compound; space group; system; method; mean density of states in a window of roughly ±0.4 eV centred on E_F [states/eV per atom]
HfZr2N3; No. 164; Na_Hf defect, 25% Na; WC; 0.292
CdAg; No. 123; -; r2SCAN; 0.249